At the r2SCAN+U+rVV10 level, Na2HgMnBr6 (R3) shows an electron band mass of 0.51 m₀. According to r2SCAN meta-GGA, FeSb₄ (#20) has an electron band mass of 1.10 m₀.